Computed values

Q: What does DFT-r2SCAN give for the F–Sc complex (F_C–Sc_Si) in 4H-CSi (4H polytype, charge 0, on the C site with 4 Si at 1.89 Å and the Si site with 4 C at 1.89 to 1.90 Å, atom: Sc with 1 F at 2.01 Å and 3 C at 2.11 to 2.12 Å, part of the defect)?
A: The net Bader charge on Sc in the ground state is 1.74 e.

Q: What does DFT-r2SCAN give for the F–vacancy complex (F_O–v_Sc) in cubic O3Sc2 [Ia-3] (charge -2, on the Sc site with 6 O at 2.12 Å, atom: Sc with 5 O at 1.97 to 2.18 Å and 1 F at 2.24 Å, 2.2 Å from the defect)?
A: The net Bader charge on Sc in the ground state is 2.06 e and the change in Sc Bader charge relative to the perfect crystal is -0.01 e.